compound; space group; case; theory; density of states within about 0.4 eV of the Fermi level [states/eV per atom]
ScHfPt; Pnma; neutral O interstitial, 24-atom cell; DFT-PBEsol; 0.684
La4AlSn3; Pmm2; -; rMS-RPBEl; 0.827